Simulation summary

| Formula | Space group | Theory | Cell length a [angstrom] | Unit-cell parameter b [angstrom] | c [angstrom] |
|---|---|---|---|---|---|
| Mn2Zn5Ga | Pbam | r2SCAN meta-GGA | 5.400 | 10.80 | 3.804 |